{"compound": "a-LaAlO3", "system": "reaction Al-O + H2S → Al-SH + H-O of one molecule with one Al-O bond, for cleavage of an individual 1.73 Å Al–O bond chosen for a low-lying transition state, target Al bearing 4 O, departing O shared by 2 Al and 1 La at 114° and 138° to that bond", "method": "PBE0-D3(BJ) on r2SCAN+rVV10 geometries", "remark": "barely checked against measurements; a learned potential made the glass; other bonds change too; probably about 0.2 eV too low, to judge by coupled cluster on molecules; the search is unsure in glasses with a metal; the attacked bond doesn't fully break; includes a lasting rearrangement of the glass", "transition-state energy (relative to the free gas and the empty glass) [eV]": 0.83}
{"compound": "a-As2Se3", "system": "reaction As-Se + NH3 → As-NH2 + H-Se of one molecule with one As-Se bond, attack at the As of one AsSe3 unit, 2.5 Å bond taken as typical, leaving Se shared by 2 As with a bridging angle of 88°", "method": "r2SCAN+rVV10", "remark": "barely checked against measurements; a learned potential made the glass; probably about 0.2 eV too low, to judge by coupled cluster on molecules; the attacked bond doesn't fully break", "transition-state energy (relative to the free gas and the empty glass) [eV]": 1.24, "activation barrier (from the molecule's lowest state beside the bond) [eV]": 1.25}